We ran SevenNet-0+D3(BJ) (machine-learned potential) on Ag2 Br3 Cs1 (No. 71) and found that its polycrystalline shear modulus in the Voigt-Reuss-Hill approximation is 7.34 GPa, its Hill-averaged Young's modulus is 20.04 GPa, its isotropic Poisson ratio (VRH) is 0.365, its longitudinal sound velocity v_l (polycrystalline) is 2.591 km s⁻¹, its transverse acoustic velocity v_T in polycrystalline form is 1.193 km s⁻¹ and its Debye temperature from elastic constants is 126.6 K. We ran PET-OMat-S (machine-learned potential) on As4 Co3 Rh1 (No. 6) and found that its polycrystalline shear modulus in the Voigt-Reuss-Hill approximation is 69.89 GPa, its Hill-averaged Young's modulus is 181.9 GPa, its maximum phonon frequency at Γ (simulation cell) is 282.0 cm^-1, its mixing energy relative to RhAs and CoAs in the Pnma structure is 16.32 meV/atom, its isotropic Poisson ratio (VRH) is 0.302 and its longitudinal sound velocity v_l (polycrystalline) is 5.372 km s⁻¹.